* tetragonal LaPdAuGe2 (No. 129): DFT (r2SCAN) calculated electronic band gap E_g with SOC included 0.00 eV
* CoFeCrO4 (P41): r2SCAN+U net magnetization 0.14 μ_B/atom [expt.: CoFeCrO4 (spinel, Fd-3m): saturation moment per atom 0.143 μB]